DFT results

orthorhombic La4GeCBi [Cmcm] was studied in r²SCAN, where its states at the Fermi level per eV per atom of its element (Bi 6p) equals 0.049.